1. NbSbSe$_4$ (#12), two-dimensional crystal, 1 layer thick: DFT-LDA (remark: doubtful: the cells may differ in a second way, such as a distortion that only some of them made, so their differences needn't come from the stated change) mean density of states in a window of roughly ±0.2 eV centred on E$_F$ 0.207 states/eV per atom
2. Mo$_3$Nb$_2$Ta(010) slab (#65), 9.2 Å thick film: r2SCAN meta-GGA mean density of states in a window of roughly ±0.2 eV centred on E$_F$ 0.723 states/eV per atom